Computed values

We ran PBEsol+D3(BJ) on AgBa$_{2}$O$_{2}$I (R$\bar{3}$m) and found that its calculated band gap is 2.61 eV.

When CaCl4 (P-1) is calculated with HSE, the calculated band gap is 3.94 eV.

We ran HSE on GeSiN2O (Cm) and found that its calculated band gap is 5.43 eV.

When ScMnRh$_{2}$ intermetallic (P4/mmm) is calculated with GGA-PBEsol, the calculated band gap is 0.00 eV.

We ran r²SCAN on BaPt$_{2}$Zn$_{3}$ intermetallic (P6/mmm) and found that its calculated band gap is 0.00 eV.

When 1T-HfSe2 (P-3m1) (+0.5% uniaxial strain along [0001]) is calculated with r2SCAN+D3(BJ), the calculated band gap is 0.81 eV. As measured, unstrained HfSe2 (P-3m1) has a band gap of 1.13 eV.

When gamma-magnesium orthosilicate is calculated with HSE, the calculated band gap is 6.98 eV. As measured, Mg2SiO4 (forsterite, Pnma) has a band gap of 7.8 eV.

We ran HISS+SOC on orthorhombic TaNb<sub>3</sub>AsN<sub>3</sub> (Pmm2, No. 25) and found that its calculated band gap is 0.00 eV.

When MoVSi$_{3}$Ge (Cm) (+3% biaxial strain in the (100) plane) is calculated with GGA-PBEsol, the calculated band gap is 0.00 eV.

We ran MGGAC on Zr$_{2}$WMo$_{3}$N$_{6}$ (zirconium tungsten molybdenum nitride) (P312) and found that its calculated band gap is 0.00 eV.

When GeSi$_{7}$ (Cm) (-2.4% biaxial strain in the (001) plane, other dimensions held) is calculated with GFN1-xTB (tight binding), the calculated band gap is 0.26 eV.

We ran HSE on Al$_{2}$InNP$_{2}$ (Imm2) (at 2 GPa) and found that its calculated band gap is 1.85 eV.

We ran HSE on CaGa$_{3}$Al$_{4}$ intermetallic (P4/mmm) (on the lattice of SrGa3Al4) and found that its calculated band gap is 0.00 eV.

When TaVN$_{2}$ (tantalum vanadium nitride) (Pmn2$_{1}$) is calculated with GGA-PBEsol, the calculated band gap is 0.00 eV.

When Ti3S2Se3Te (P3m1) is calculated with r2SCAN+rVV10, the calculated band gap is 0.00 eV.

When Sr$_{3}$STe$_{2}$ (P$\bar{3}$m1) is calculated with GW (G0W0 from LDA), the calculated band gap is 2.78 eV.